Calculated properties

When the (11-20) surface of ordered W0.5Mo0.5N in P3m1, No. 156 (4.4 Å film) is calculated with DFT (PBEsol), the density of electronic states g(E) within roughly 0.2 eV on either side of the Fermi level is 0.456 states/eV per atom.

We ran DFT (PBEsol) on NaLiGeTeO6 in R3 and found that its average volume per atom is 12 Å³/atom.